When Cu3 Ge1 S4 [I-42m, No. 121] (slab: large) is calculated with RPBE, the E_ads of COOH (RPBE) is -0.45 eV.
When a (0001) slab of Au1 Fe3 Mn1 N4 [R3m, No. 160] (slab: large) is calculated with RPBE, the E_ads of COOH (RPBE) is -0.31 eV, the E_ads of HCOO (RPBE) is -0.26 eV and the COOH adsorption energy minus HCOO adsorption energy using the RPBE functional is -0.04 eV.
When a (102) slab of Hf1 Ni4 P4 [P4/mmm, No. 123] (slab: large) is calculated with RPBE, the E_ads of COOH (RPBE) is -0.77 eV, the E_ads of HCOO (RPBE) is -1.73 eV and the COOH adsorption energy minus HCOO adsorption energy using the RPBE functional is 0.96 eV.
We ran RPBE on a (001) slab of nickel monophosphide [Pbca, No. 61] (slab: large) and found that its E_ads of COOH (RPBE) is -0.21 eV, its E_ads of HCOO (RPBE) is -0.35 eV and its COOH adsorption energy minus HCOO adsorption energy using the RPBE functional is 0.14 eV.
When a (100) slab of Co3 Sb1 Se2 Te3 [P2_1, No. 4] (slab: large) is calculated with RPBE, the E_ads of COOH (RPBE) is -0.12 eV, the E_ads of HCOO (RPBE) is -0.29 eV and the COOH adsorption energy minus HCOO adsorption energy using the RPBE functional is 0.18 eV.
When a (001) slab of Fe12 Ge1 Si8 Te3 [P4mm, No. 99] is calculated with RPBE, the E_ads of COOH (RPBE) is -0.22 eV, the E_ads of HCOO (RPBE) is -0.61 eV and the COOH adsorption energy minus HCOO adsorption energy using the RPBE functional is 0.39 eV.
We ran RPBE on a (100) slab of Ag2 Cd8 La1 Tl1 [I4_1/amd, No. 141] (slab: large) (remark: relaxed again to a volume 9% larger than its try's) and found that its E_ads of COOH (RPBE) is -0.08 eV.
We ran RPBE on a (0001) slab of Al1 Au4 S2 [P-3, No. 147] and found that its E_ads of COOH (RPBE) is -0.71 eV.
When a (001) slab of In3 S1 Se4 [Cm, No. 8] is calculated with RPBE, the E_ads of COOH (RPBE) is -0.33 eV.
When a (100) slab of As1 Ni1 Ta2 [P2_1/m, No. 11] is calculated with RPBE, the E_ads of COOH (RPBE) is -1.34 eV, the E_ads of HCOO (RPBE) is -2.02 eV and the COOH adsorption energy minus HCOO adsorption energy using the RPBE functional is 0.67 eV.
When a (001) slab of As1 Au5 Cu1 [P4/mmm, No. 123] is calculated with RPBE (remark: relaxed again to a volume 9% larger than its try's), the E_ads of COOH (RPBE) is 0.20 eV, the E_ads of HCOO (RPBE) is 0.18 eV and the COOH adsorption energy minus HCOO adsorption energy using the RPBE functional is 0.02 eV.
We ran RPBE on a (0001) slab of As6 Sn5 [R3m, No. 160] and found that its E_ads of COOH (RPBE) is 0.70 eV.
When a (001) slab of B2 Ge1 Ni5 [I4/mcm, No. 140] (slab: large) is calculated with RPBE, the E_ads of COOH (RPBE) is 0.16 eV, the E_ads of HCOO (RPBE) is -0.58 eV and the COOH adsorption energy minus HCOO adsorption energy using the RPBE functional is 0.74 eV.
When a (100) slab of Fe4 Sb5 Te3 [P1, No. 1] (slab: large) is calculated with RPBE, the E_ads of COOH (RPBE) is -0.07 eV, the E_ads of HCOO (RPBE) is -0.69 eV and the COOH adsorption energy minus HCOO adsorption energy using the RPBE functional is 0.61 eV.
We ran RPBE on a (010) slab of Co1 Se1 Te1 [Pca2_1, No. 29] (slab: large) and found that its E_ads of COOH (RPBE) is -0.08 eV, its E_ads of HCOO (RPBE) is -0.20 eV and its COOH adsorption energy minus HCOO adsorption energy using the RPBE functional is 0.12 eV.
When a (101) slab of Ag1 O2 Pd1 [Pmmm, No. 47] is calculated with RPBE, the E_ads of COOH (RPBE) is -1.18 eV.
When the (120) surface of Cu2Cd5InS8 [P2] is calculated with RPBE, the E_ads of COOH (RPBE) is -0.46 eV, the E_ads of HCOO (RPBE) is -0.43 eV and the COOH adsorption energy minus HCOO adsorption energy using the RPBE functional is -0.04 eV.
We ran RPBE on a (001) slab of N11 Ni34 Zn12 [P4/mmm, No. 123] and found that its E_ads of COOH (RPBE) is -1.15 eV, its E_ads of HCOO (RPBE) is -1.81 eV and its COOH adsorption energy minus HCOO adsorption energy using the RPBE functional is 0.66 eV.
When a (001) slab of Al2 Au7 Re2 Si2 [I4/mmm, No. 139] (slab: large) is calculated with RPBE, the E_ads of COOH (RPBE) is -0.13 eV, the E_ads of HCOO (RPBE) is -0.30 eV and the COOH adsorption energy minus HCOO adsorption energy using the RPBE functional is 0.17 eV.
We ran RPBE on a (010) slab of Ga1 Ni6 Te2 [Cmmm, No. 65] and found that its E_ads of COOH (RPBE) is -0.17 eV, its E_ads of HCOO (RPBE) is -0.43 eV and its COOH adsorption energy minus HCOO adsorption energy using the RPBE functional is 0.27 eV.
We ran RPBE on the (100) surface of Ni3ZnN [Pm-3m] and found that its E_ads of COOH (RPBE) is -1.01 eV, its E_ads of HCOO (RPBE) is -1.74 eV and its COOH adsorption energy minus HCOO adsorption energy using the RPBE functional is 0.73 eV.
We ran RPBE on the (100) surface of Pd6TlBi11 [Cm] and found that its E_ads of COOH (RPBE) is 0.26 eV, its E_ads of HCOO (RPBE) is -0.56 eV and its COOH adsorption energy minus HCOO adsorption energy using the RPBE functional is 0.82 eV.
When a (210) slab of β-iron monoboride (slab: large) is calculated with RPBE, the E_ads of COOH (RPBE) is -0.63 eV, the E_ads of HCOO (RPBE) is -1.10 eV and the COOH adsorption energy minus HCOO adsorption energy using the RPBE functional is 0.47 eV.
We ran RPBE on a (110) slab of Ag2 Cu1 Ga1 S4 [I-42m, No. 121] (slab: large) and found that its E_ads of COOH (RPBE) is -0.68 eV, its E_ads of HCOO (RPBE) is 0.03 eV and its COOH adsorption energy minus HCOO adsorption energy using the RPBE functional is -0.70 eV.
We ran RPBE on a (111) slab of dinickel phosphide [Fm-3m, No. 225] (slab: large) and found that its E_ads of COOH (RPBE) is -0.11 eV, its E_ads of HCOO (RPBE) is -0.82 eV and its COOH adsorption energy minus HCOO adsorption energy using the RPBE functional is 0.71 eV.